First-principles data

Task: estimate the DFT (r2SCAN) result for Ca2CuAu3Zn4 (P-4m2, No. 115).
Answer: mean Bader basin volume (Ca) 14.1 Å³, mean Bader basin volume (Cu) 16.8 Å³, mean Bader basin volume (Au) 27.5 Å³ and mean Bader basin volume (Zn) 16.0 Å³

Q: What does DFT (r2SCAN) give for Rh5Pt3 (P4/mmm, No. 123)?
A: The plasma frequency is 7.42 eV, the rms Fermi velocity is 4.61 ×10⁵ m/s, the resistivity times mean free path is 4.47 ×10⁻¹⁶ Ω m², the lowest plasma frequency is 6.75 eV, the highest plasma frequency is 7.73 eV and the resistivity times mean free path along best axis is 4.01 ×10⁻¹⁶ Ω m².

Q: What does DFT (r2SCAN) give for YCu6Ge2 (P4/mmm, No. 123)?
A: The mean Bader basin volume (Y) is 15.6 Å³, the mean Bader basin volume (Cu) is 12.7 Å³ and the mean Bader basin volume (Ge) is 19.1 Å³.

Task: estimate the DFT (r2SCAN) result for the 99Ru Mössbauer spectrum of WNi2Ru (P4/mmm, No. 123).
Answer: isomer shift against Ru metal (Ru) 0.04 mm/s, quadrupole coupling (Ru) -0.29 mm/s, field gradient Vzz (Ru) -3.78 ×10²¹ V/m² and field gradient's asymmetry (Ru) 0.00